DFT results

crystal & symmetry & case & theory & remark & result \\
\hline
tetragonal BaZrO3 (barium zirconate) & I4/mcm & Au-for-Zr substitution, 1 in 8 & DFT (PBEsol) & doubtful & net spin moment of the cell 0.111 μB; largest spin moment on one atom 0.049 μB \\
double perovskite Ca2MnWO6 & - & Mo-for-W substitution, 1 in 4 & TM & not the ground state & net spin moment of the cell 20 μB; largest spin moment on one atom 4.335 μB \\
monoclinic GeSe2 (germanium diselenide) & C2/m & I-for-Se substitution, 1 in 24 & DFT-LDA & doubtful & net spin moment of the cell 0.000 μB; largest spin moment on one atom 0.000 μB \\
KAlC2O6 & R-3 & N substituting for O, 16.7% N & PBEsol+D3 & - & net spin moment of the cell 1 μB; largest spin moment on one atom 0.300 μB \\
Cs2As3 & Fmmm & Pb substituting for As (site 2 of 2), 1 in 18 & r2SCAN meta-GGA & - & net spin moment of the cell 1 μB; largest spin moment on one atom 0.135 μB \\
tetragonal Sc2VO5 & I-4 & Ta-for-vanadium substitution (4-fold site), 1 in 5 & r²SCAN+rVV10 & - & net spin moment of the cell 5 μB; largest spin moment on one atom 1.013 μB \\
RaPo3 & P4/mbm & As substituting for Po (6-fold site), 1 in 24 & DD-RSH-CAM & doubtful & net spin moment of the cell 1 μB \\
tetragonal Hg7STe6 & I-4m2 & Au-for-Hg substitution (site 4 of 4), 1 in 14 & DFT (PBEsol) & doubtful & net spin moment of the cell 0.301 μB; largest spin moment on one atom 0.040 μB \\